First-principles data

Crystal, Case, Functional, Result
second transition state in the aqueous cleavage of the Si-C bond of SiF3-CH(SiH3)2 (a cluster model of SiC or SiCO) by acid hydrolysis with H3O⁺, "3 further explicit waters, etchant at 1 mol/L, associative path; at this point: Si-O forms, Si-C breaks and H transfer", B3LYP-D4/C-PCM, silicon–carbon separation along the bond to the leaving group 2.003 Å; magnitude of the unstable-mode frequency 190 1/cm
intermediate in the aqueous cleavage of the Si-C bond of Si(OSiH3)2(OH)-CH3 (a cluster model of a low-k organosilicate) by HF2⁻, "3 further explicit waters, etchant at 1 mol/L, associative path; at this point: adduct", B3LYP-D4/C-PCM, silicon–carbon separation along the bond to the leaving group 1.859 Å; Si–F distance to the incoming group 1.718 Å; ∠(new ligand–central atom–leaving group) 97 deg
gaseous Si(vinyl)⁺, "singlet, cation of: vinylsilicon", ωB97X-D3(BJ), central atom–ligand distance d(Si–C) 1.785 Å
the second transition state in the aqueous cleavage of the Si-C bond of Si(OH)3-CH2SiH3 (a cluster model of SiC or SiCO) by OH⁻, "6 further explicit waters, etchant at 1 mol/L, associative path; at this point: Si-C breaks and H transfer", B3LYP-D4/C-PCM, silicon–carbon separation along the bond to the leaving group 2.817 Å; magnitude of the unstable-mode frequency 226 1/cm